According to transition-state theory on r²SCAN+rVV10, a single Cu adatom on Cu(110) with the in-plane lattice compressed by 1.5% in both directions (remark: not checked against measurements) has a single-path hopping rate in the second most favorable direction at 25 °C of 3.9e-10 s⁻¹, a single-path hopping rate in the second most favorable direction at 100 °C of 1e-05 s⁻¹, a single-path hopping rate in the second most favorable direction at 250 °C of 1.1 s⁻¹ and a single-path hopping rate in the second most favorable direction at 400 °C of 720 s⁻¹.

According to transition-state theory on rev-vdW-DF2 with r²SCAN+rVV10's prefactor, a single Cl adatom on bare NiSi(010), in the setting Pnma, whose b is the shortest axis (remark: the same calculation in r2SCAN+rVV10 missed its lab check on barriers; probably depends on the cell's size; the thin slab distorts; the surface is metastable, as it has a lower form) has a single-path hopping rate in the second most favorable direction at 25 °C of 0.022 s⁻¹, a single-path hopping rate in the second most favorable direction at 100 °C of 14 s⁻¹, a single-path hopping rate in the second most favorable direction at 250 °C of 22000 s⁻¹ and a single-path hopping rate in the second most favorable direction at 400 °C of 1.3e+06 s⁻¹.

According to transition-state theory on r²SCAN+rVV10 with PBEsol's prefactor, Cu/Rh(110) (single adatom) (remark: this method missed its lab check on barriers; the slab's magnetism may be an artefact) has a single-path hopping rate in the second most favorable direction at 25 °C of 1.7e-09 s⁻¹, a single-path hopping rate in the second most favorable direction at 100 °C of 3.3e-05 s⁻¹, a single-path hopping rate in the second most favorable direction at 250 °C of 2.5 s⁻¹ and a single-path hopping rate in the second most favorable direction at 400 °C of 1300 s⁻¹.

At the transition-state theory on r²SCAN+rVV10 level, a single Ni adatom on Si(100)-(2×1), with one H on each dimer atom (remark: this method missed its lab check on barriers; the search for paths was incomplete; the adatom is metastable, as it's lower once it enters or rearranges the surface; it lies within the top layers, so is no ordinary adatom) shows a single-path hopping rate in the second most favorable direction at 25 °C of 1.4e-15 s⁻¹, a single-path hopping rate in the second most favorable direction at 100 °C of 5e-10 s⁻¹, a single-path hopping rate in the second most favorable direction at 250 °C of 0.0011 s⁻¹ and a single-path hopping rate in the second most favorable direction at 400 °C of 3.6 s⁻¹.